DFT results

We ran HSE06 hybrid DFT on the (101) surface of Mn2FeB2 (P4/mbm) (7.7 Å film) and found that its net spin moment is 1.59 Bohr magnetons per atom.
We ran HSE06 hybrid DFT on a (110) slab of ZrTaRu (slab thickness of about 11 Å) and found that its electron work function is 4.09 eV.
We ran GGA-PBEsol on ScCo (Pm-3m) and found that its net spin moment is 0.05 Bohr magnetons per atom.
We ran GGA-PBEsol on copper-site nickel (Ni<sub>Cu</sub>) in Mn<sub>2</sub>Pd<sub>5</sub>Cu (I4/mmm) (1-in-4 replacement) and found that its substitution energy is 0.42 eV.